Computed values

formula; symmetry; method; volume [Å³/atom]
RbMg₄P₃; R3̄m; r²SCAN; 24.0
NiCuAl2; P4/mmm; GGA-PBEsol; 12.3
CdHg₂Se₃; F222; r²SCAN; 23.9
HfGe₃O₈; P2; GGA-PBEsol; 10.0